Simulation summary

| Formula | Symmetry | Functional | Remark | Formation energy per atom [eV/atom] |
|---|---|---|---|---|
| HfZr2SnSe8 | I-4, No. 82 | LDA | doubtful: it includes the strain energy of another functional's geometry | -1.0 |